DFT-r2SCAN run on TaIrO₄ (P2₁/c), at 15 gigapascals finished: effective mass of electrons = 0.84 m_e
DFT-PBE run on HfTiV₂O₈ (Imm2) (remark: doubtful: it includes the strain energy of another functional's geometry) finished: enthalpy of formation = -2.75 eV per atom